Computed values

Within HSE06, CsIO3 (space group #160) (at the lattice parameters of RbIO3) (remark: doubtful: two programs disagree under PBEsol) is found to have an average nearest-neighbor distance ⟨d_NN⟩ of 2.066 Å.